[r²SCAN+rVV10 with HSE06 band edges] SrZnO2 (001)/LaRhO3 (110) stack: VBM of the film relative to the substrate = -0.97 eV, CBM of the film relative to the substrate = 0.74 eV
[r²SCAN+rVV10 with HSE06 band edges] P3121 GeO2(10-11) on F-43m ZnTe(110): VBM of the film relative to the substrate = -3.36 eV, CBM of the film relative to the substrate = 0.04 eV